Computed values

formula	system	theory	remark	result
process e⁻ + InCl₂(OSiH₃) → InCl₂⁻ + SiH₃O (DEA, gas phase)	-	PBE0-D3(BJ)//ωB97X-D3(BJ)	not checked against measurements	thermodynamic energy threshold E_thr at 0 K 0.24 eV
gaseous Ga(tBu)2	name: bis(tert-butyl)gallium	binary-encounter-Bethe (BEB) theory on Hartree-Fock orbitals with an ωB97M-V threshold	not checked against measurements	total electron impact ionisation cross-section at 50 eV 23.5 Å²; total electron impact ionisation cross-section at 70 eV 24.8 Å²; total electron impact ionisation cross-section at 100 eV 24.1 Å²; total electron impact ionisation cross-section at 200 eV 19.1 Å²; total electron impact ionisation cross-section at 500 eV 11.3 Å²; total electron impact ionisation cross-section at 1000 eV 6.92 Å²
a free-standing (110) film of 6 cation layers cut from tetragonal (P42/nmc) HfO2	indexed on a 3.6 × 3.6 × 5.2 Å cell, with 3 H2O taken up on each face per 26 Å² cell	r2SCAN on r2SCAN+rVV10 geometries	not checked against measurements	energy above the monoclinic bulk (space group P21/c), with H₂O referenced to the free molecule at 0 K -18.4 meV per cation; energy of the parent bulk crystal relative to the bulk monoclinic (P21/c) phase 147.5 meV per cation
ion-pair production in the gas phase (e + IrOBr₃ → IrOBr₂⁺ + Br⁻ + e)	-	B2GP-PLYP-D3(BJ)//ωB97X-D3(BJ)	not checked against measurements	thermodynamic energy threshold E_thr at 0 K 7.74 eV
O vacancy with 2 added H atoms near the amorphous Al₂O₃/amorphous InGa₃Zn₂O₈ interface	0.4 Å into the amorphous Al2O3 from interface 2	r2SCAN	one site in one model; the passivant doesn't stay bonded at the defect; this method missed its lab check	O-H bond distance, charge state +4 0.979 Å; harmonic O-H bond-stretching frequency, q = +4 3439 1/cm; anharmonic O–H stretching frequency, charge state +4 3172 1/cm; harmonic O–D stretching frequency, charge state +4 2504 1/cm; anharmonic O-deuterium stretching vibrational frequency in the +4 charge state 2363 1/cm
Sc-substituted AlN in the rocksalt structure (Sc cation-site fraction 16.7%)	stress-free, one quasi-random Al40Sc8N48 cell	r2SCAN+rVV10	-	a-axis lattice constant 4.127 Å
gas-phase reaction PMe2(OSiMe3) → PMe2 + OSiMe3	-	PBE0-D3(BJ)	not checked against measurements	BDE_298 398.8 kJ mol⁻¹; reaction entropy ΔSr (298 K, 1 bar) 186 J/(mol K)
monoclinic (P21/c) HfO2 with Gd on 3.12% of the cation sites and F on 1.56% of the anion sites	stress-free, one quasi-random Hf31GdO63F cell	LDA	not checked against measurements	minimum pseudocubic lattice parameter 5.064 Å; intermediate pseudocubic lattice parameter 5.150 Å; length of the longest pseudocubic cell edge 5.227 Å
Ru(0001) (clean surface)	reaction RuCpEt(CO)2 → C9H9O2Ru* + H* (by C-H scission; RuCpEt(CO)2 = dicarbonyl(cyclopentadienyl)(ethyl)ruthenium) at a full inhibitor layer of (dimethylamino)trimethylsilane (bound by SiMe3(NMe2) → SiC5H14N* + ½ H2; 1.9 per nm²), 1.57 nm² cell	optB88-vdW//r2SCAN+rVV10	not checked against measurements; an unconfirmed saddle; the inhibitors move aside, over an unknown barrier	ETS − E(separated reactants) 0.36 eV; surface reaction barrier starting from the adsorbed state 1.02 eV; transition-state destabilization by the inhibitor (positive if raised), inhibited minus uninhibited surface at their respective best sites 2.58 eV
gaseous SnH3(NH2)⁻	doublet, anion of: amidotrihydridotin	ωB97X-D3(BJ)	the ion is at best metastable	Hirshfeld charge q(Sn) -0.09 e; minimum Hirshfeld atomic charge among terminal H atoms on the central Sn -0.20 e; max q_Hirshfeld(terminal H on central Sn) -0.16 e; Hirshfeld partial charge on the amido ligand -0.38 e; unpaired spin population on tin from Hirshfeld analysis 0.54; minimum Hirshfeld Nα − Nβ for one terminal H on the central Sn 0.01
(101) face of alpha-cristobalite SiO₂ carrying 4.9 hydroxyls per square nanometre as single silanols	surface O atom (bonded to Si, and to Zr of the adsorbate; 0.3 Å below the adsorbate-free surface's top heavy atom) beside the adsorbed product of the step O-SiMe3* + ZrCl4 → O-ZrCl3* + SiMe3Cl (earlier: SiMe3(NMe2) binds at O-H and loses NMe2 as HNMe2), coverage 0.61 per nm²	r2SCAN ΔSCF on r2SCAN+rVV10 geometries	its lab check passed, but had no case like this; the product may have lower forms	oxygen 1s ionisation energy referred to the adsorbate-free surface's vacuum level after calibration against a single measured line 537.24 eV; ΔEB(O 1s) relative to the substrate line -0.73 eV; initial-state component of the O 1s binding energy shift with respect to the substrate line 0.03 eV; final-state contribution to the O 1s core-level shift relative to the substrate peak -0.76 eV
amorphous phase of In-Ga-Zn-O with 3:1:2 cation stoichiometry	O atom (bonded to 1 In, 1 Ga and 2 Zn; 2.70 Å from the defect) at interstitial H (charge -1; as H on metal; nearest metals Zn at 1.7 Å, In at 1.9 Å, In at 2.8 Å, Zn at 3.0 Å and Zn at 3.2 Å)	HSE06 on r2SCAN geometries	such values missed their lab check; a learned potential made the glass; usually not the lowest form at this charge; includes a lasting rearrangement of the glass	¹⁷O quadrupolar coupling constant C_Q -2.33 MHz